Computed values

We ran DFT (PBEsol) on a 6-atom Sb cluster on Ir(111) (unreacted with the surface) (remark: the same calculation in r2SCAN+rVV10 missed its lab check; a larger cell may hold a lower, longer shape) and found that its energy of the non-flat (heaped or upright) geometry referenced to the flat-lying geometry is 2.95 eV. When the surface step Ir(CH2CHCH)* → Ir* + CH2CHCH* on the Si-terminated (011) facet of IrSi (axis convention b < a < c) at 15.3 Si/nm² precoverage (slab cell with a surface area of 1.57 nm²) is calculated with optB88-vdW//rev-vdW-DF2 (remark: the same calculation in rev-vdW-DF2 missed its lab check on clean surfaces' barriers; the surface itself rearranges; the layer is metastable; the barrier may be too low, as DFT didn't follow the whole path), the ΔΔE_TS (covered − clean, each vs. gas phase) is -2.08 eV. When an O atom (bonded to 1 Si at 1.61 Å and 1 Zr at 2.04 Å with an angle of 104°; 4.4 Å from the defect's centre; 0.3 Å into the amorphous SiO2 from the interface) at an O vacancy with 2 Al in place of Zr and Hf beside it (charge -2; 0.8 Å into the orthorhombic Hf0.5Zr0.5O2 from the interface) in a stack of o-phase Hf0.5Zr0.5O2(100) on an amorphous SiO2 layer is calculated with HSE06 ΔSCF (remark: atoms' shifts narrowly missed their lab check; one small model of the interface; the alloy is an ordered stand-in; includes a wider rearrangement of the stack; atoms move off their sites; includes this model's interface dipole), the O 1s CLS referenced to the mean line inside the orthorhombic Hf0.5Zr0.5O2 without the defect is -0.65 eV. When strontium on the hafnium site (Sr_{Hf}) in polar orthorhombic HfO2 (Pca21) (total spin moment of 0 μB in the 0 charge state and 1 μB in the -1 charge state) is calculated with DD-r2SCAN (remark: one charge is never the lowest (negative U)), the (0/-) level relative to the valence band maximum is 1.52 eV and the (0/-) level's depth below the conduction band minimum is 5.36 eV. We ran dielectric-dependent range-separated hybrid r2SCAN on WS2 (2H, freestanding monolayer, 2% biaxial compression) with C in place of one S atom and found that its maximum stable defect charge q_max is 0.00 e and its most negative thermodynamically stable charge is -1 e. We ran harmonic transition-state theory on r2SCAN+rVV10//rev-vdW-DF2 on the reaction SiH3Cl* → SiH3* + Cl* on Si-terminated tetragonal MoSi2(112) precovered with 1.8 C6H6 per nm² (1.65 nm² cell) (remark: the same calculation in rev-vdW-DF2 missed its lab check on clean surfaces' barriers) and found that its log10 of the forward rate constant in s⁻¹ at 200 °C is 3.5, its log10 of the forward rate constant in s⁻¹ at 300 °C is 4.8, its log10 of the forward rate constant in s⁻¹ at 400 °C is 5.8 and its log10(reaction probability per collision from the gas) at 300 °C, site blocking by the layer ignored is -6.6. When copper on the indium site (Cu_{In}) in ZB InP (total spin moment of 2 μB in the 0 charge state and 1 μB in the -1 charge state) is calculated with HISS, the mass-weighted displacement ΔQ between charge states 0 and -1 is 2.12 amu^½ Å and the maximum ionic displacement between the 0 and -1 charge states is 0.09 Å. We ran PBE0-D3(BJ)/SMD//B3LYP-D4 with 12 explicit outer waters on the one-electron, one-H⁺ reduction of the aqueous dianion [WO2F3(OH)]²⁻ giving [WOF3(OH)2]²⁻ (remark: the method's mean absolute error on like measurements is 0.19 V) and found that its E° vs SHE is -0.73 V. We ran transition-state theory with Eckart tunneling on ωB97M-V//ωB97X-D3(BJ) on the gas-phase ligand exchange Ni(EtCp)2 + Al(CH3)3 → Ni(EtCp)(CH3) + Al(EtCp)(CH3)2 (remark: not checked against measurements) and found that its log10 of the high-pressure-limit rate constant (cm³ molecule⁻¹ s⁻¹) at 100 °C is -23.6, its log10 of the high-pressure-limit rate constant (cm³ molecule⁻¹ s⁻¹) at 200 °C is -20.4, its log10 of the high-pressure-limit rate constant (cm³ molecule⁻¹ s⁻¹) at 300 °C is -19.1 and its log10 of the high-pressure-limit rate constant (cm³ molecule⁻¹ s⁻¹) at 400 °C is -18.5. When the 24 Zn atoms in amorphous In-Zn oxide (In:Zn = 2:1) (defect-free, quenched sample 3) is calculated with DFT (r2SCAN) (remark: not checked against measurements; a learned potential made the glass), the one-sigma scatter of initial-state 1s BE shifts among Zn atoms is 0.32 eV, the initial-state min(E_B) − ⟨E_B⟩ for Zn 1s is -0.47 eV and the highest initial-state Zn 1s core-level shift (CLS) with respect to the atoms' mean binding energy is 0.62 eV. When gaseous Fe(CO)3(thf)⁺ (quartet, cation of: tricarbonyl(tetrahydrofuran)iron) is calculated with ωB97X-D3(BJ) (remark: a ground state's spin is unsure), the zero-point energy is 3.866 eV. When the second intermediate in the aqueous cleavage of the Si-O bond of Si(CH3)F2-OSiH3 (a cluster model of a low-k organosilicate) by HF2⁻ (3 further explicit waters, etchant at 1 mol/L, associative path; at this point: adduct) is calculated with B3LYP-D4/C-PCM, the Si(central)–O(leaving) bond length is 1.895 Å. When an O atom (bonded to 4 Zn at 1.93 to 2.26 Å) in amorphous Ga-Zn mixed oxide with a molar Ga-to-Zn ratio of 1:2 (defect-free quenched configuration #4) is calculated with DFT (r2SCAN) (remark: such values missed their lab check; a learned potential made the glass), the nuclear quadrupole coupling constant C_Q of ¹⁷O is 3.85 MHz and the asymmetry parameter η of the electric field gradient tensor is 0.35. When the pre-reaction complex of the gas-phase ligand exchange RuHF4 + BH3 → RuH2F3 + BH2F (total spin 3/2) is calculated with ωB97X-D3(BJ), the B–F separation for the bond created by the reaction is 1.39 Å and the Mayer bond index of the B-F bond that the reaction creates is 0.87. We ran ωB97M-V/C-PCM//B3LYP-D4 on the aqueous cleavage of the Si-N bond of Si(OH)3-NHSiH3 (a cluster model of silicon nitride) by acid hydrolysis with H3O⁺ (4 further explicit waters, etchant at 1 mol/L, associative path) (remark: this method missed its lab check; in ωB97M-V/SMD it lies below a neighboring minimum, so is no barrier from that side) and found that its ΔG‡(TS2, H transfer) measured from the separated reactants at 25 °C is 20.0 kJ mol⁻¹. When a 4-atom Mg cluster on bare wurtzite ZnO(10-10) (lowest form found, unreacted with the surface) is calculated with rev-vdW-DF2 (remark: the same calculation in r2SCAN+rVV10 missed its lab check; a larger cell may hold a lower, longer shape; rests on an intact structure that is metastable against reacting with the surface; the flat form isn't level), the E_(N−1) + E_1 − E_N (adsorbed clusters and isolated adatom) is -0.61 eV.